{"compound": "GaNi2Mg", "space_group": "Fm-3m, cubic", "system": "constrained to the MgPd2Ga lattice", "method": "hybrid DFT (HSE06)", "electronic DOS in a window of about ±0.2 eV centered on the Fermi energy [states/eV per atom]": 0.199, "spin polarization ratio near the Fermi energy [%]": 24.38, "highest spin moment of any atom [μ_B]": 0.714}
{"compound": "TcF6", "space_group": "P-31m, trigonal", "method": "DFT (LDA)", "electronic DOS in a window of about ±0.2 eV centered on the Fermi energy [states/eV per atom]": 1.378}
{"compound": "NiYGeSi", "space_group": "Cmcm, orthorhombic", "method": "r2SCAN+rVV10", "electronic DOS in a window of about ±0.2 eV centered on the Fermi energy [states/eV per atom]": 0.339}
{"compound": "Li2IrAl", "space_group": "I4/mmm, tetragonal", "method": "SG4", "remark": "doubtful", "electronic DOS in a window of about ±0.2 eV centered on the Fermi energy [states/eV per atom]": 0.440, "average vF [10⁵ m/s]": 6.061}
{"compound": "CoPrSi", "space_group": "P4/nmm, tetragonal", "method": "PBEsol+SOC", "electronic DOS in a window of about ±0.2 eV centered on the Fermi energy [states/eV per atom]": 2.263, "highest spin moment of any atom [μ_B]": 1.880, "largest magnitude of the atomic orbital moment μL [μ_B]": 1.363}
{"compound": "Al2Ru3Mn", "space_group": "P4/mmm, tetragonal", "method": "DFT (PBEsol)", "remark": "not the ground state", "electronic DOS in a window of about ±0.2 eV centered on the Fermi energy [states/eV per atom]": 0.644, "spin polarization ratio near the Fermi energy [%]": 29.47, "highest spin moment of any atom [μ_B]": 2.461, "orbital moment of the most magnetic element [μ_B]": 0.026}
{"compound": "Al4PtCoRh2", "space_group": "R-3m, rhombohedral", "method": "DFT (r2SCAN)", "electronic DOS in a window of about ±0.2 eV centered on the Fermi energy [states/eV per atom]": 0.216, "spin polarization ratio near the Fermi energy [%]": 35.36, "highest spin moment of any atom [μ_B]": 1.335}
{"compound": "Ni3Pd", "space_group": "I4/mmm, tetragonal", "method": "PBEsol+SOC", "electronic DOS in a window of about ±0.2 eV centered on the Fermi energy [states/eV per atom]": 1.681, "highest spin moment of any atom [μ_B]": 0.721, "largest magnitude of the atomic orbital moment μL [μ_B]": 0.060}
{"compound": "NbTi2N3", "space_group": "Immm, orthorhombic", "system": "biaxially strained by -1% in the (010) plane", "method": "optB88-vdW", "electronic DOS in a window of about ±0.2 eV centered on the Fermi energy [states/eV per atom]": 0.440, "E_strained − E_unstrained [meV per atom]": 4.442, "average in-plane stress (tensile positive) [GPa]": -7.386}
{"compound": "MnWCaP2", "space_group": "I-4m2, tetragonal", "system": "-2% uniaxial strain parallel to [100]", "method": "DFT (r2SCAN)", "electronic DOS in a window of about ±0.2 eV centered on the Fermi energy [states/eV per atom]": 0.533, "spin polarization ratio near the Fermi energy [%]": 7.30, "highest spin moment of any atom [μ_B]": 3.194}
{"compound": "ZnLi4Hf", "space_group": "F-43m, cubic", "method": "DFT (PBEsol)", "electronic DOS in a window of about ±0.2 eV centered on the Fermi energy [states/eV per atom]": 0.364, "G_Hill [GPa]": 20.49, "E_VRH [GPa]": 52.64, "C11 [GPa]": 67.06, "C12 [GPa]": 27.58, "C44 [GPa]": 21.01}
{"compound": "Ni4Sr2Si3", "space_group": "I-4m2, tetragonal", "method": "DFT (PBEsol)", "remark": "doubtful", "electronic DOS in a window of about ±0.2 eV centered on the Fermi energy [states/eV per atom]": 0.805}
{"compound": "CaMg3La2Ni4", "space_group": "C222", "method": "hybrid DFT (HSE06)", "electronic DOS in a window of about ±0.2 eV centered on the Fermi energy [states/eV per atom]": 0.524}
{"compound": "Hf3B4", "space_group": "Immm, orthorhombic", "method": "hybrid DFT (HSE06)", "electronic DOS in a window of about ±0.2 eV centered on the Fermi energy [states/eV per atom]": 0.205}
{"compound": "NaCl-type GaTe", "system": "at 4 GPa", "method": "DFT (LDA)", "electronic DOS in a window of about ±0.2 eV centered on the Fermi energy [states/eV per atom]": 0.345, "average vF [10⁵ m/s]": 12.96}
{"compound": "CrPt4Ni3", "space_group": "I4/mmm", "system": "-3.6% uniaxial strain along [001], other dimensions held", "method": "HISS", "electronic DOS in a window of about ±0.2 eV centered on the Fermi energy [states/eV per atom]": 0.281, "spin polarization ratio near the Fermi energy [%]": -43.44, "highest spin moment of any atom [μ_B]": 3.060}
{"compound": "Ni2MnCo3Fe2", "space_group": "Cmmm, orthorhombic", "method": "DFT (LDA)", "remark": "not the ground state; doubtful", "electronic DOS in a window of about ±0.2 eV centered on the Fermi energy [states/eV per atom]": 0.885, "spin polarization ratio near the Fermi energy [%]": -17.98, "G_Hill [GPa]": 143.8, "E_VRH [GPa]": 360.9, "highest spin moment of any atom [μ_B]": 2.141, "E_MAE (easy axis > 0) [meV per atom]": 0.046}
{"compound": "Ta2Ti3N4", "space_group": "C2/m, monoclinic", "system": "at 4 GPa", "method": "hybrid DFT (HSE06)", "electronic DOS in a window of about ±0.2 eV centered on the Fermi energy [states/eV per atom]": 0.207}
{"compound": "AgRh3Ir2", "space_group": "P3m1, trigonal", "system": "+1.5% strain along the [0001] axis, no transverse cell relaxation", "method": "DFT (r2SCAN)", "electronic DOS in a window of about ±0.2 eV centered on the Fermi energy [states/eV per atom]": 1.257, "E_strained − E_unstrained [meV per atom]": 3.621, "uniaxial stress (tension positive) [GPa]": 5.359}
{"compound": "TiTaCu5Pt", "space_group": "Pmm2", "system": "-3.6% biaxial strain in the (001) plane", "method": "MS-PBEl", "electronic DOS in a window of about ±0.2 eV centered on the Fermi energy [states/eV per atom]": 0.640}
{"compound": "PbGe2C", "space_group": "P3m1, trigonal", "system": "constrained to the SnGe2C lattice", "method": "rev-vdW-DF2", "electronic DOS in a window of about ±0.2 eV centered on the Fermi energy [states/eV per atom]": 0.368}
{"compound": "Ni2CoMn", "space_group": "C2/m, monoclinic", "method": "rVV10", "electronic DOS in a window of about ±0.2 eV centered on the Fermi energy [states/eV per atom]": 1.417, "average vF [10⁵ m/s]": 2.274, "spin polarization ratio near the Fermi energy [%]": -0.55, "highest spin moment of any atom [μ_B]": 2.439}
{"compound": "Cs2IrBr5", "space_group": "P4/mmm", "method": "revTPSS", "electronic DOS in a window of about ±0.2 eV centered on the Fermi energy [states/eV per atom]": 0.976}
{"compound": "Ca2Zn4AlSn3", "space_group": "C222", "method": "optB86b-vdW", "remark": "doubtful", "electronic DOS in a window of about ±0.2 eV centered on the Fermi energy [states/eV per atom]": 0.240}
{"compound": "Ta3W2Mo3", "space_group": "Pmmm", "system": "+2% biaxial strain in the (001) plane, other dimensions held", "method": "DFT (PBEsol)", "electronic DOS in a window of about ±0.2 eV centered on the Fermi energy [states/eV per atom]": 0.528, "E_strained − E_unstrained [meV per atom]": 23.41, "average in-plane stress (tensile positive) [GPa]": 11.34}
{"compound": "V3B4", "space_group": "Immm, orthorhombic", "system": "-3% uniaxial strain parallel to [001]", "method": "DFT (r2SCAN)", "electronic DOS in a window of about ±0.2 eV centered on the Fermi energy [states/eV per atom]": 0.379, "E_strained − E_unstrained [meV per atom]": 16.04, "uniaxial stress (tension positive) [GPa]": -20.47}
{"compound": "PdNi5", "space_group": "P4/mmm, tetragonal", "method": "DFT (r2SCAN)", "electronic DOS in a window of about ±0.2 eV centered on the Fermi energy [states/eV per atom]": 1.284, "spin polarization ratio near the Fermi energy [%]": -76.70, "G_Hill [GPa]": 93.11, "E_VRH [GPa]": 243.3, "C11 [GPa]": 346.0, "C12 [GPa]": 117.7}
{"compound": "PdPt5Ta4", "space_group": "P4/mmm, tetragonal", "method": "optB88-vdW", "electronic DOS in a window of about ±0.2 eV centered on the Fermi energy [states/eV per atom]": 0.700}
{"compound": "Fe2CsAs2", "space_group": "I4/mmm, tetragonal", "method": "DFT (r2SCAN)", "electronic DOS in a window of about ±0.2 eV centered on the Fermi energy [states/eV per atom]": 0.586, "spin polarization ratio near the Fermi energy [%]": 50.54, "highest spin moment of any atom [μ_B]": 1.792}
{"compound": "Sb3Te4", "space_group": "R-3m", "method": "LDA (VWN)", "electronic DOS in a window of about ±0.2 eV centered on the Fermi energy [states/eV per atom]": 0.517}
{"compound": "LiCaGe", "space_group": "P63/mmc, hexagonal", "system": "constrained to the CaZnGe lattice", "method": "DFT (LDA)", "electronic DOS in a window of about ±0.2 eV centered on the Fermi energy [states/eV per atom]": 0.890}
{"compound": "MoCr2WTi2", "space_group": "C2/m, monoclinic", "method": "DFT (r2SCAN)", "electronic DOS in a window of about ±0.2 eV centered on the Fermi energy [states/eV per atom]": 0.512}